{"compound": "Ag2CdSiTeSe3", "space_group": "Cm", "method": "HSE06 hybrid DFT", "calculated Eg (direct) [eV]": 1.26}
{"compound": "Sr2Bi2Se5", "space_group": "P-3m1", "system": "interstitial F", "method": "a hydrogen-like model (on r²SCAN+rVV10's band mass)", "remark": "a hydrogen-like estimate", "acceptor ionization energy [eV]": 0.01, "deepest defect level measured from the nearest band edge [eV]": 0.01}
{"compound": "Ho2InSe", "space_group": "P4/nmm", "system": "(001) surface", "method": "r2SCAN meta-GGA", "workfunction [eV]": 4.68}
{"compound": "HfMoAl(023) surface", "space_group": "Cmcm", "method": "r2SCAN meta-GGA", "specific surface energy [J/m²]": 2.32}
{"compound": "Ba3Sn2S7(100) surface", "space_group": "P21/c", "method": "r²SCAN+rVV10", "ionization potential [eV]": 5.63}
{"compound": "NaMg31Ge16", "space_group": "I-43m", "method": "r2SCAN meta-GGA", "D_calc [g/cm^3]": 3.10, "energy above the lowest-energy combination of other phases [meV per atom]": 8, "E_coh [eV/atom]": 2.76, "D(EF) [per eV per atom]": 0.17}
{"compound": "LaYS3", "space_group": "P21/m", "method": "r2SCAN meta-GGA", "enthalpy of formation [eV/atom]": -2.48}
{"compound": "GeNbTe6", "space_group": "C2/m", "method": "r²SCAN+D4", "exfoliation energy per unit area [meV/Å^2]": 18.3, "exfoliation energy excluding the vdW contribution [meV/Å^2]": 5.99}
{"compound": "SrO2", "space_group": "C2/c", "method": "r²SCAN+rVV10", "enthalpy of formation [eV/atom]": -2.16, "measured": "SrO2 (I4/mmm): formation enthalpy -641.42 kJ/mol, or -2.216 eV/atom (298 K)"}
{"compound": "InGaN2", "space_group": "Pmc21", "system": "interstitial H", "method": "r2SCAN meta-GGA", "remark": "may include the filling of a band", "E_bind (single H interstitial) [eV]": -1.23}
{"compound": "Ti3Sn2O10", "space_group": "P-421m", "method": "r²SCAN+rVV10", "enthalpy of formation [eV/atom]": -2.79}
{"compound": "HoPtSb", "space_group": "F-43m", "system": "(110) surface", "method": "r2SCAN meta-GGA", "specific surface energy [J/m²]": 1.28}
{"compound": "Li2ZrF6", "space_group": "P-31m", "method": "r2SCAN meta-GGA", "elongation of the equilibrium crystal habit": 1.43, "Wulff shape flatness": 1, "Wulff area ratio A_{hkl}/A_total for the dominant form [%]": 49, "⟨γ⟩_Wulff [J/m²]": 0.41, "nanoparticle formation energy (size 5 nm) [eV/atom]": -3.652, "Wadell sphericity of the Wulff polyhedron": 0.92}
{"compound": "FeB-type HfSi", "space_group": "Pnma", "method": "DFT (PBEsol)", "bulk modulus B [GPa]": 160}
{"compound": "Li2Cd3O4", "space_group": "C2/m", "method": "HSE06 hybrid DFT", "calculated Eg (direct) [eV]": 1.94, "calculated band gap including spin-orbit coupling [eV]": 1.59}
{"compound": "VO(SeO3)", "space_group": "P21/c", "method": "HSE06 hybrid DFT", "calculated Eg (direct) [eV]": 3.84, "D_calc [g/cm^3]": 3.98, "energy above the lowest-energy combination of other phases [meV per atom]": 0}